DFT results

The (001) surface of Cd2CuP2O8 in P-1 (13.0 Å film) was studied in TM, where its largest spin moment on one atom equals 0.650 μB.
Within DFT-r2SCAN, MnBiSe2Br in Pnma, No. 62 (remark: not the ground state) is found to have a largest spin moment on one atom of 4.564 μB.